Calculated properties

With BLYP, we obtain for a neutral Hf-on-Ge antisite (site 2 of 2) in HfZrGe2O8 (space group I-4) (24-atom cell, from the pure elements) (remark: doubtful: it includes the strain energy of another functional's geometry) a defect formation energy of -5.59 eV.
With LDA, we obtain for neutral interstitial nitrogen (Nᵢ) in hafnium diboride (HfB₂) (space group P3̄m1) (54-site supercell, μ_B at the B-rich limit) (remark: doubtful: it includes the strain energy of another functional's geometry) a defect formation energy of 2.71 eV.
With PET-OMat-S (machine-learned potential), we obtain for a neutral Sn-on-Zr antisite (next to 8 Zr) in Zr3Sn (space group Fm-3m) (32-atom cell, Zr-rich) a defect formation energy of -0.94 eV.
Calculations on a neutral vacancy on the aluminum sublattice (VAl) (4-fold site) in sillimanite (Al₂SiO₅) (32-atom supercell, referenced to the pure elements) with PBEsol yield a defect formation energy of 12.99 eV.
With PBEsol, we obtain for a neutral W-on-Cr antisite in WCr2P3 (space group P-6m2) (24-atom cell, from the pure elements) a defect formation energy of 0.47 eV.
Calculations on a neutral vacancy on the oxygen sublattice (VO) (site 1 of 4) in Mg₅ZnO₆ (space group P6̄m2) (36-atom supercell, referenced to the pure elements) with SevenNet-0 (machine-learned potential) yield a defect formation energy of 6.38 eV.
Calculations on a neutral niobium antisite on the tantalum site (NbTa) in MgTaNbO₆ (space group P4₂nm) (36-atom supercell, referenced to the pure elements) with PBE yield a defect formation energy of 0.50 eV.
Calculations on a neutral Si-on-N antisite (next to 4 Hf) in Hf5SiN8 (space group F-43m) (28-atom cell, from the pure elements) with PET-OMat-S (machine-learned potential) yield a defect formation energy of 5.15 eV.
With r2SCAN+D3(BJ), we obtain for a neutral vacancy on the selenium sublattice (VSe) in Cu₂SeTe (space group Pmm2) (32-atom supercell, referenced to the pure elements) a defect formation energy of 1.03 eV.
With SevenNet-0 (machine-learned potential), we obtain for a neutral Sn vacancy (site 2 of 2) in SnGe2 (space group P3m1) (24-atom cell, Ge-rich) a defect formation energy of 0.90 eV.
Calculations on a neutral vacancy on the zinc sublattice (VZn) (site 2 of 4) in MgZn₄O₅ (space group R3m) (30-atom supercell, referenced to the pure elements) with SevenNet-l3i5 (machine-learned potential) yield a defect formation energy of 5.20 eV.
Calculations on a neutral arsenic antisite on the indium site (AsIn) (next to 4 P) in In₃P₂As (space group I4̄m2) (30-atom supercell, referenced to the pure elements) with PBE+D3(BJ) (remark: doubtful: it includes the strain energy of another functional's geometry) yield a defect formation energy of 1.69 eV.